Simulation summary

Q: What does PET-OMat-S (machine-learned potential) give for Ir3Ni4 [C2/m, #12]?
A: The bulk modulus is 257 GPa.

Task: estimate the EAM (force field) result for ZrTaPt8 [Cmmm, #65].
Answer: volume 16 Å³/atom

Q: What does r2SCAN give for BaRhSO6 [P312, #149]?
A: The volume is 13 Å³/atom.

Task: estimate the r2SCAN result for Cu3BiS4 [I-42m, #121].
Answer: formation energy -0.3 eV/atom